Simulation summary

## NbPd2 (C2/m, No. 12)
DFT (r2SCAN) results
density of states within about 0.4 eV of the Fermi level: 0.604 states/eV per atom

## La2SnGe (Pm, No. 6)
rVV10 results
density of states within about 0.4 eV of the Fermi level: 0.801 states/eV per atom

## FeS (iron(II) sulfide) (P4/nmm, No. 129)
PBEsol+SOC results
density of states within about 0.4 eV of the Fermi level: 0.667 states/eV per atom

## YMn2Sn2 (Fmmm, No. 69)
r2SCAN+rVV10 results
density of states within about 0.4 eV of the Fermi level: 0.474 states/eV per atom
spin polarisation near the Fermi level: -48.79 %
largest spin moment on one atom: 4.041 μB

## Nb6CN2 (P-31m)
hybrid DFT (HSE06) results
density of states within about 0.4 eV of the Fermi level: 0.279 states/eV per atom
shear modulus (Hill average): 132.3 GPa
Young's modulus (Hill average): 342.9 GPa
elastic constant C11: 451.7 GPa
elastic constant C12: 194.5 GPa
elastic constant C13: 189.4 GPa

## MnPt (platinum manganese) (Pmma, No. 51)
DFT (r2SCAN) results
density of states within about 0.4 eV of the Fermi level: 0.379 states/eV per atom
highest zone-centre vibration of the computed cell: 236.8 cm⁻¹
largest spin moment on one atom: 4.098 μB
measured: MnPt (tetragonal, P4/mmm): ordered moment = 4.3 μB (for Mn, 290 K)

## V2MnRu3 (P4/mmm, No. 123)
AM05 results
remark: not the ground state
density of states within about 0.4 eV of the Fermi level: 0.960 states/eV per atom
spin polarisation near the Fermi level: 24.33 %
largest spin moment on one atom: 3.334 μB

## BaCdGa3 (F222, No. 22)
DFT (r2SCAN) results
density of states within about 0.4 eV of the Fermi level: 0.344 states/eV per atom
highest zone-centre vibration of the computed cell: 196.8 cm⁻¹

## Cs2CoCl5F (I4mm, No. 107)
WC results
density of states within about 0.4 eV of the Fermi level: 0.693 states/eV per atom
spin polarisation near the Fermi level: -62.63 %
largest spin moment on one atom: 0.819 μB

## Ti4S5Te3 (P3m1, No. 156), +1.2% strain applied along the [11-20] axis
r2SCAN+D3(BJ) results
density of states within about 0.4 eV of the Fermi level: 0.470 states/eV per atom
energy relative to the unstrained cell: 0.811 meV/atom
uniaxial stress, positive in tension: 1.112 GPa

## Fe2Co2NiPt3 (Fmmm, No. 69)
DFT (PBEsol) results
density of states within about 0.4 eV of the Fermi level: 0.868 states/eV per atom
spin polarisation near the Fermi level: -39.49 %
shear modulus (Hill average): 119.8 GPa
Young's modulus (Hill average): 307.8 GPa
highest zone-centre vibration of the computed cell: 269.9 cm⁻¹
largest spin moment on one atom: 2.950 μB

## Hf2ZrGa3Al6 (Fmmm), at 6 GPa
DFT-LDA results
density of states within about 0.4 eV of the Fermi level: 0.308 states/eV per atom

## Co2HfGa (P4/mmm, No. 123)
WC results
density of states within about 0.4 eV of the Fermi level: 0.736 states/eV per atom

## Ga3AlNSb3 (Pm, No. 6)
DFT (PBEsol) results
density of states within about 0.4 eV of the Fermi level: 0.192 states/eV per atom
highest zone-centre vibration of the computed cell: 514.1 cm⁻¹

## Sr2WAlO6 (Fm-3m, No. 225)
WC results
density of states within about 0.4 eV of the Fermi level: 0.411 states/eV per atom

## zinc-blende manganese(II) oxide
DFT (PBEsol) results
density of states within about 0.4 eV of the Fermi level: 0.434 states/eV per atom
spin polarisation near the Fermi level: -3.27 %
highest zone-centre vibration of the computed cell: 445.4 cm⁻¹
largest spin moment on one atom: 4.056 μB
measured: MnO (Fm-3m): ordered moment = 5 μB (for Mn, neutron diffraction)